Calculations on the gas-phase formation of BBr2Cl and TiBrCl3 from BBr3 and TiCl4 via ligand exchange with transition-state theory with Eckart tunneling on PW6B95-D3(BJ)//ωB97X-D3(BJ) (remark: not checked against measurements) yield a base-10 logarithm of the limiting high-pressure rate constant k_∞ in cm³ molecule⁻¹ s⁻¹ at 100 °C of -19.1, a base-10 logarithm of the limiting high-pressure rate constant k_∞ in cm³ molecule⁻¹ s⁻¹ at 200 °C of -18.1, a base-10 logarithm of the limiting high-pressure rate constant k_∞ in cm³ molecule⁻¹ s⁻¹ at 300 °C of -17.5 and a base-10 logarithm of the limiting high-pressure rate constant k_∞ in cm³ molecule⁻¹ s⁻¹ at 400 °C of -17.1.

With transition-state theory with Eckart tunneling on r2SCAN-D4//ωB97X-D3(BJ), we obtain for the gas-phase formation of WO2(CH3)2 and Al(CH3)2Cl from WO2(CH3)Cl and Al(CH3)3 via ligand exchange (remark: not checked against measurements; overstated, as the saddle lies below the reactants; the pair may be trapped as a complex) a base-10 logarithm of the limiting high-pressure rate constant k_∞ in cm³ molecule⁻¹ s⁻¹ at 100 °C of -10.2, a base-10 logarithm of the limiting high-pressure rate constant k_∞ in cm³ molecule⁻¹ s⁻¹ at 200 °C of -11.3, a base-10 logarithm of the limiting high-pressure rate constant k_∞ in cm³ molecule⁻¹ s⁻¹ at 300 °C of -12.1 and a base-10 logarithm of the limiting high-pressure rate constant k_∞ in cm³ molecule⁻¹ s⁻¹ at 400 °C of -12.6.

Calculations on the gas-phase formation of VHCl3 and SiH3SiH2Cl from VCl4 and Si2H6 via ligand exchange with transition-state theory with Eckart tunneling on r2SCAN-D4//ωB97X-D3(BJ) (remark: not checked against measurements) yield a base-10 logarithm of the limiting high-pressure rate constant k_∞ in cm³ molecule⁻¹ s⁻¹ at 100 °C of -28.3, a base-10 logarithm of the limiting high-pressure rate constant k_∞ in cm³ molecule⁻¹ s⁻¹ at 200 °C of -25.2, a base-10 logarithm of the limiting high-pressure rate constant k_∞ in cm³ molecule⁻¹ s⁻¹ at 300 °C of -23.2 and a base-10 logarithm of the limiting high-pressure rate constant k_∞ in cm³ molecule⁻¹ s⁻¹ at 400 °C of -21.8.

With transition-state theory with Eckart tunneling on ωB97M-V//ωB97X-D3(BJ), we obtain for the oxidative addition reaction Pt(CH2CHCH2)2 + HBr → PtH(CH2CHCH2)2Br in the gas phase (remark: this method missed its lab check on rates; may be far slower at low pressure) a base-10 logarithm of the limiting high-pressure rate constant k_∞ in cm³ molecule⁻¹ s⁻¹ at 100 °C of -21.4, a base-10 logarithm of the limiting high-pressure rate constant k_∞ in cm³ molecule⁻¹ s⁻¹ at 200 °C of -19.6, a base-10 logarithm of the limiting high-pressure rate constant k_∞ in cm³ molecule⁻¹ s⁻¹ at 300 °C of -18.4 and a base-10 logarithm of the limiting high-pressure rate constant k_∞ in cm³ molecule⁻¹ s⁻¹ at 400 °C of -17.6.

Calculations on the oxidative addition reaction Rh(CH2CHCH2)(CO)2 + PH3 → RhH(CH2CHCH2)(PH2)(CO)2 in the gas phase with transition-state theory with Eckart tunneling on PW6B95-D3(BJ)//ωB97X-D3(BJ) (remark: the same calculation in ωB97M-V missed its lab check on rates; part of the path wasn't followed, so the barrier may be higher; may be far slower at low pressure) yield a base-10 logarithm of the limiting high-pressure rate constant k_∞ in cm³ molecule⁻¹ s⁻¹ at 100 °C of -20.4, a base-10 logarithm of the limiting high-pressure rate constant k_∞ in cm³ molecule⁻¹ s⁻¹ at 200 °C of -19.0, a base-10 logarithm of the limiting high-pressure rate constant k_∞ in cm³ molecule⁻¹ s⁻¹ at 300 °C of -18.0 and a base-10 logarithm of the limiting high-pressure rate constant k_∞ in cm³ molecule⁻¹ s⁻¹ at 400 °C of -17.3.

Calculations on the gas-phase protolysis NiCp(NO) + HCl → NiCl(NO) + CpH with transition-state theory with Eckart tunneling on PW6B95-D3(BJ)//ωB97X-D3(BJ) (remark: the same calculation in ωB97M-V missed its lab check on rates; spin-contaminated; part of the path wasn't followed, so the barrier may be higher; a lower saddle may exist) yield a base-10 logarithm of the limiting high-pressure rate constant k_∞ in cm³ molecule⁻¹ s⁻¹ at 100 °C of -22.7, a base-10 logarithm of the limiting high-pressure rate constant k_∞ in cm³ molecule⁻¹ s⁻¹ at 200 °C of -20.4, a base-10 logarithm of the limiting high-pressure rate constant k_∞ in cm³ molecule⁻¹ s⁻¹ at 300 °C of -18.8 and a base-10 logarithm of the limiting high-pressure rate constant k_∞ in cm³ molecule⁻¹ s⁻¹ at 400 °C of -17.7.

Calculations on the gas-phase reaction Ni(acac)2 + NH2 → Ni(CH3C(O)CHC(CH2)O)(acac) + NH3 (acac: acetylacetonate) with transition-state theory with Eckart tunneling on PBE0-D3(BJ)//ωB97X-D3(BJ) (remark: not checked against measurements; a ground state's spin is unsure) yield a base-10 logarithm of the limiting high-pressure rate constant k_∞ in cm³ molecule⁻¹ s⁻¹ at 100 °C of -15.1, a base-10 logarithm of the limiting high-pressure rate constant k_∞ in cm³ molecule⁻¹ s⁻¹ at 200 °C of -14.9, a base-10 logarithm of the limiting high-pressure rate constant k_∞ in cm³ molecule⁻¹ s⁻¹ at 300 °C of -14.7 and a base-10 logarithm of the limiting high-pressure rate constant k_∞ in cm³ molecule⁻¹ s⁻¹ at 400 °C of -14.6.

Calculations on the gas-phase reaction Ru(OH)F4 + H2O → Ru(OH)2F3 + HF with transition-state theory with Eckart tunneling on ωB97M-V//ωB97X-D3(BJ) (remark: this method missed its lab check on rates; needs a change of spin, so may be far slower; overstated, as the saddle lies below the reactants) yield a decadic logarithm of the limiting high-pressure rate constant k_∞ in cm³ molecule⁻¹ s⁻¹ at 100 °C on the quartet potential energy surface of -9.3, a decadic logarithm of the limiting high-pressure rate constant k_∞ in cm³ molecule⁻¹ s⁻¹ at 200 °C on the quartet potential energy surface of -9.4, a decadic logarithm of the limiting high-pressure rate constant k_∞ in cm³ molecule⁻¹ s⁻¹ at 300 °C on the quartet potential energy surface of -9.9 and a decadic logarithm of the limiting high-pressure rate constant k_∞ in cm³ molecule⁻¹ s⁻¹ at 400 °C on the quartet potential energy surface of -10.4.

Calculations on the gas-phase insertion Si(CH3)3(N(CH3)2) + SiHCl → CH3N(CH3)Si(CH3)2SiHClCH3 with transition-state theory with Eckart tunneling on r2SCAN-D4//ωB97X-D3(BJ) (remark: the same calculation in ωB97M-V missed its lab check on rates; may be far slower at low pressure) yield a base-10 logarithm of the limiting high-pressure rate constant k_∞ in cm³ molecule⁻¹ s⁻¹ at 100 °C of -20.2, a base-10 logarithm of the limiting high-pressure rate constant k_∞ in cm³ molecule⁻¹ s⁻¹ at 200 °C of -19.3, a base-10 logarithm of the limiting high-pressure rate constant k_∞ in cm³ molecule⁻¹ s⁻¹ at 300 °C of -18.7 and a base-10 logarithm of the limiting high-pressure rate constant k_∞ in cm³ molecule⁻¹ s⁻¹ at 400 °C of -18.2.

With transition-state theory with Eckart tunneling on r2SCAN-D4//ωB97X-D3(BJ), we obtain for the gas-phase reaction C6H5NH2 + SiCl(OSiH3)3 → HCl + Si(OSiH3)3(NHC6H5) (second reactant: a molecular model of a chloride; surface modeled: silica) (remark: not checked against measurements) a base-10 logarithm of the limiting high-pressure rate constant k_∞ in cm³ molecule⁻¹ s⁻¹ at 100 °C of -24.0, a base-10 logarithm of the limiting high-pressure rate constant k_∞ in cm³ molecule⁻¹ s⁻¹ at 200 °C of -22.6, a base-10 logarithm of the limiting high-pressure rate constant k_∞ in cm³ molecule⁻¹ s⁻¹ at 300 °C of -21.6 and a base-10 logarithm of the limiting high-pressure rate constant k_∞ in cm³ molecule⁻¹ s⁻¹ at 400 °C of -20.9.

With transition-state theory with Eckart tunneling on PBE0-D3(BJ)//ωB97X-D3(BJ), we obtain for the gas-phase abstraction Rh(EtCp)(cod) + CH3 → Rh(cyclo[CH2CH2CHCHCH2CHCHCH])(EtCp) + CH4 (cod: 1,5-cyclooctadiene) (remark: not checked against measurements) a base-10 logarithm of the limiting high-pressure rate constant k_∞ in cm³ molecule⁻¹ s⁻¹ at 100 °C of -15.4, a base-10 logarithm of the limiting high-pressure rate constant k_∞ in cm³ molecule⁻¹ s⁻¹ at 200 °C of -15.0, a base-10 logarithm of the limiting high-pressure rate constant k_∞ in cm³ molecule⁻¹ s⁻¹ at 300 °C of -14.7 and a base-10 logarithm of the limiting high-pressure rate constant k_∞ in cm³ molecule⁻¹ s⁻¹ at 400 °C of -14.5.

Calculations on the gas-phase formation of SiH3Cl and AlH2(CH3) from SiH2ClCH3 and AlH3 via ligand exchange with transition-state theory with Eckart tunneling on PW6B95-D3(BJ)//ωB97X-D3(BJ) (remark: not checked against measurements) yield a base-10 logarithm of the limiting high-pressure rate constant k_∞ in cm³ molecule⁻¹ s⁻¹ at 100 °C of -24.0, a base-10 logarithm of the limiting high-pressure rate constant k_∞ in cm³ molecule⁻¹ s⁻¹ at 200 °C of -21.9, a base-10 logarithm of the limiting high-pressure rate constant k_∞ in cm³ molecule⁻¹ s⁻¹ at 300 °C of -20.5 and a base-10 logarithm of the limiting high-pressure rate constant k_∞ in cm³ molecule⁻¹ s⁻¹ at 400 °C of -19.4.

With transition-state theory with Eckart tunneling on PW6B95-D3(BJ)//ωB97X-D3(BJ), we obtain for the protonolysis reaction AlH(CH3)2 + CH3C(O)OH → Al(CH3C(O)O)(CH3)2 + H2 in the gas phase (remark: the same calculation in ωB97M-V missed its lab check on rates; in ωB97M-V at 300 °C it's limited by collisions, so only an upper bound; overstated, as the saddle lies below the reactants) a base-10 logarithm of the limiting high-pressure rate constant k_∞ in cm³ molecule⁻¹ s⁻¹ at 100 °C of -9.4, a base-10 logarithm of the limiting high-pressure rate constant k_∞ in cm³ molecule⁻¹ s⁻¹ at 200 °C of -9.3, a base-10 logarithm of the limiting high-pressure rate constant k_∞ in cm³ molecule⁻¹ s⁻¹ at 300 °C of -9.3 and a base-10 logarithm of the limiting high-pressure rate constant k_∞ in cm³ molecule⁻¹ s⁻¹ at 400 °C of -9.3.

Calculations on the gas-phase ligand exchange Rh(hfac)(CO)2 + SiH2Cl2 → RhH(CO)2 + SiHCl2OC(CF3)(CHC(CF3)(O)) (hfac: hexafluoroacetylacetonate) with transition-state theory with Eckart tunneling on PW6B95-D3(BJ)//ωB97X-D3(BJ) (remark: not checked against measurements) yield a base-10 logarithm of the limiting high-pressure rate constant k_∞ in cm³ molecule⁻¹ s⁻¹ at 100 °C of -27.2, a base-10 logarithm of the limiting high-pressure rate constant k_∞ in cm³ molecule⁻¹ s⁻¹ at 200 °C of -24.8, a base-10 logarithm of the limiting high-pressure rate constant k_∞ in cm³ molecule⁻¹ s⁻¹ at 300 °C of -23.2 and a base-10 logarithm of the limiting high-pressure rate constant k_∞ in cm³ molecule⁻¹ s⁻¹ at 400 °C of -22.1.

With transition-state theory with Eckart tunneling on r2SCAN-D4//ωB97X-D3(BJ), we obtain for the gas-phase reaction SnCl2 + PH3 → Sn(PH2)Cl + HCl (remark: the same calculation in ωB97M-V missed its lab check on rates) a base-10 logarithm of the limiting high-pressure rate constant k_∞ in cm³ molecule⁻¹ s⁻¹ at 100 °C of -22.5, a base-10 logarithm of the limiting high-pressure rate constant k_∞ in cm³ molecule⁻¹ s⁻¹ at 200 °C of -20.4, a base-10 logarithm of the limiting high-pressure rate constant k_∞ in cm³ molecule⁻¹ s⁻¹ at 300 °C of -19.1 and a base-10 logarithm of the limiting high-pressure rate constant k_∞ in cm³ molecule⁻¹ s⁻¹ at 400 °C of -18.1.

Calculations on the gas-phase addition RuOF4 + H2S → Ru(OH)(SH)F4 with transition-state theory with Eckart tunneling on PW6B95-D3(BJ)//ωB97X-D3(BJ) (remark: not checked against measurements; spin-contaminated; needs a change of spin, so may be far slower; another path, which needs no crossing of spins, may set the rate; a far lower saddle may exist; may be far slower at low pressure) yield a log10(k_∞/cm³ molecule⁻¹ s⁻¹) at 100 °C on the triplet surface of -23.2, a log10(k_∞/cm³ molecule⁻¹ s⁻¹) at 200 °C on the triplet surface of -21.1, a log10(k_∞/cm³ molecule⁻¹ s⁻¹) at 300 °C on the triplet surface of -19.6 and a log10(k_∞/cm³ molecule⁻¹ s⁻¹) at 400 °C on the triplet surface of -18.4.